Simulation summary

Task: estimate the r²SCAN+rVV10 result for the reaction Hf(NEtMe)4 → C12H31HfN4* + H* (by C-H scission; Hf(NEtMe)4 = tetrakis(ethylmethylamido)hafnium) at a full inhibitor layer of (dimethylamino)trimethylsilane (bound by SiMe3(NMe2) → SiC5H14N* + ½ H2; 1.9 per nm²), less one molecule per cell, on clean (0001) facet of Ru (slab cell with a surface area of 1.57 nm²) (remark: an unconfirmed saddle; the inhibitors move aside, over an unknown barrier).
Answer: C–H distance between the reacting atoms in the transition state 1.51 Å, H–Ru distance between the reacting atoms in the transition state 1.64 Å and C–Ru distance between the reacting atoms in the transition state 2.29 Å

Task: estimate the r²SCAN+rVV10 result for the reaction HfCp(NMe2)3 → C11H22HfN3* + H* (by C-H scission; HfCp(NMe2)3 = (cyclopentadienyl)tris(dimethylamido)hafnium) at a full inhibitor layer of 3-hexyne (bound by hexyne → C6H9* + ½ H2; 3.4 per nm²), less one molecule per cell, on clean (110) facet of W (slab cell with a surface area of 1.48 nm²).
Answer: C–H distance between the reacting atoms in the transition state 1.64 Å, H–W distance between the reacting atoms in the transition state 1.86 Å and C–W distance between the reacting atoms in the transition state 2.35 Å

Task: estimate the r²SCAN+rVV10 result for the reaction Hf(OiPr)4 → C12H27HfO4* + H* (by C-H scission; Hf(OiPr)4 = tetraisopropoxohafnium) at a full inhibitor layer of aniline (bound by aniline → C6H6N* + ½ H2; 5.4 per nm²), less one molecule per cell, on clean (111) facet of Cu (slab cell with a surface area of 1.48 nm²).
Answer: C–H distance between the reacting atoms in the transition state 1.88 Å, H–Cu distance between the reacting atoms in the transition state 1.62 Å and C–Cu distance between the reacting atoms in the transition state 2.14 Å

Task: estimate the r²SCAN+rVV10 result for the reaction SiH2(NEt2)2 → C8H21N2Si* + H* (by C-H scission; SiH2(NEt2)2 = bis(diethylamino)silane) at a full inhibitor layer of (dimethylamino)trimethylsilane (bound by SiMe3(NMe2) → SiC5H14N* + ½ H2; 2.0 per nm²) on bare Mo(110) (1.54 nm² cell) (remark: the inhibitors move aside, over an unknown barrier).
Answer: C–H distance between the reacting atoms in the transition state 1.52 Å, H–Mo distance between the reacting atoms in the transition state 1.82 Å and C–Mo distance between the reacting atoms in the transition state 2.40 Å